DFT results

When LuNiSn4 (Cmmm) is calculated with r2SCAN, the B$_{0}$ is 74 GPa.

When the lithium titanium nitride Li$_{2}$TiN$_{2}$ (P$\bar{3}$m1, No. 164) is calculated with ensemble Monte Carlo (on r2SCAN's valleys corrected by HSE06) (remark: with imaginary phonons left out), the v$_{drift}$ (electrons, F = 100 kV/cm) is 0.54 10⁷ cm/s.

We ran r2SCAN on chalcopyrite zinc silicon arsenide (I$\bar{4}$2d, No. 122) and found that its lattice thermal conductivity along the most conductive direction at 300 K (BTE, r2SCAN) is 22.60 W m⁻¹ K⁻¹ and its κ$_{L}$/κ$_{L}$,bulk for a grain size of 50 nm (r2SCAN, 300 K) is 26.5 %.

We ran r2SCAN on the yttrium aluminum germanide Y$_{2}$AlGe$_{3}$ (Pnma, No. 62) and found that its density is 5.54 g cm⁻³, its ΔE vs. competing phases is 6 meV atom⁻¹, its cohesive energy of the solid is 4.63 eV atom⁻¹ and its DOS(E$_{F}$) is 0.35 per eV per atom.

We ran Boltzmann equation in r2SCAN, with Hg's mass set to 65.4 on the copper mercury aluminum telluride CuHg$_{2}$AlTe$_{4}$ (I$\bar{4}$2m, No. 121) (temperature: 300, grain: 20, mass of: Hg, mass: 65.4) and found that its coherence fraction κ$_{C}$/(κ$_{P}$ + κ$_{C}$) at 300 K from r2SCAN BTE calculations with one element's mass modified is 4.63 %, its 4-phonon to total scattering rate ratio τ$_{4ph}$⁻¹/τ$_{tot}$⁻¹ for heat-carrying modes with one element's mass rescaled (phonon BTE, r2SCAN, 300 K) is 25.1 %, its mean free path above which phonons carry half of the heat at 300 K (Boltzmann transport equation, r²SCAN, altered mass for one element) is 47.5 nm, its r2SCAN phonon thermal conductivity in the a direction at 300 K from Boltzmann transport theory with one element's mass artificially altered is 2.41 W m⁻¹ K⁻¹, its b-direction κ$_{ph}$ at 300 K from the Peierls–Boltzmann equation at the r²SCAN level, with one element assigned a different atomic mass is 2.41 W m⁻¹ K⁻¹ and its lattice thermal conductivity along the c axis at 300 K (BTE, r2SCAN, one element's mass modified) is 1.74 W m⁻¹ K⁻¹.

When Sc$_{2}$GeTe$_{4}$ (C2/m, No. 12) is calculated with r2SCAN, the modulus of rigidity (G) is 24 GPa and the Young's modulus (Y) is 60 GPa.

When orthorhombic lanthanum lutetium oxide is calculated with HSE06, the κ$_{ph}$ at 300 K along the most thermally conductive direction, from the BTE at the HSE06 level is 2.43 W m⁻¹ K⁻¹.

We ran r2SCAN+rVV10 on Hg2P3Cl (C2/c) and found that its largest longitudinal-mode acousto-optic figure of merit is 116.61 10⁻¹⁵ s³/kg, its largest Brillouin scattering figure of merit n⁷p²/ρv is 794 10⁻⁹ m² s/kg, its orientation-averaged dn/dp is 11.02 10⁻³ per GPa and its max. stress optical coefficient (SOC) is 49.03 per TPa.

When Mg2GeS4 (Pnma) is calculated with derived from AMSET without the carriers' screening of phonons (r2SCAN's bands fitted to HSE06's, with spin-orbit coupling), and from the phonons' Boltzmann equation (r2SCAN+rVV10), the p-type zT_max at 300 K using the computed κ$_{lat}$ is 0.0222.

We ran r2SCAN+rVV10 on the vanadium telluride VTe$_{4}$ (P4/mcc, No. 124) and found that its ΔH$_{f}$ is -0.24 eV atom⁻¹.

When CaHg2Te3 (Cc) is calculated with HSE06, the calculated VBM–CBM gap is 1.23 eV.

We ran Boltzmann equation in r2SCAN on chalcopyrite lithium indium telluride and found that its ratio of coherence conductivity κ$_{c}$ to total lattice thermal conductivity κ$_{L}$ at 300 K (BTE with the r2SCAN functional) is 1.30 %, its highest-to-lowest directional ratio of lattice thermal conductivity κ$_{l}$ at 300 K obtained by solving the BTE with r2SCAN force constants is 1.38, its smallest principal value of the lattice thermal conductivity tensor at 300 K calculated with the r²SCAN functional is 4.63 W m⁻¹ K⁻¹, its average frequency-normalised phonon linewidth at 300 K (Boltzmann transport, r2SCAN) is 1.28 % and its average lattice thermal conductivity at 300 K from the Boltzmann transport equation with r2SCAN is 5.21 W m⁻¹ K⁻¹.